DFT results

compound & case & theory & remark & result \\
\hline
Pt(MeCp)Me3 adsorbed on bare RuAl(110) & coverage 1.00 per nm², reacted: split into PtC8H12 (on Al and Ru), CH3 (on Al and Ru) and H (on Ru), 4 Pt-C and 1 C-H bonds opened & rev-vdW-DF2 & the same calculation in r2SCAN+rVV10 missed its lab check; other products may be lower & ΔE$_{ads}$, reactive, from the gas phase (exothermic < 0) -2.96 eV \\
surface reaction CH$_{3}$CC_ads → CH$_{2}$CC_ads + H_ads on single-crystal Ni(111) & - & optB88-vdW//rev-vdW-DF2 & not checked against measurements & energy of reaction with all species adsorbed separately 0.24 eV \\
decomposition of adsorbed CH$_{2}$C(CH$_{2}$)CO to adsorbed CH$_{2}$CCH$_{2}$ and adsorbed CO on the Ru(0001) surface & - & optB88-vdW//rev-vdW-DF2 & not checked against measurements & energy of reaction with all species adsorbed separately -0.51 eV \\
the aqueous equilibrium [Ce(C3H3O4)(H2O)7]²⁺ + H2O ⇌ [Ce(C3H2O4)(H2O)8]⁺ + H⁺ & ligand, in any protonation state: malonate & LC-ωPBE-D3(BJ)/SMD//B3LYP-D4 with no outer waters and a literature proton hydration energy & the same calculation in ωB97M-V/SMD missed its lab check; the method's mean absolute error on like measurements is 4.1 log units & pK_a at 25 °C 5.9 \\